First-principles data

HSE06 gives triclinic Ti(N3)Cl3 [No. 2] a computed band gap of 3.5 eV.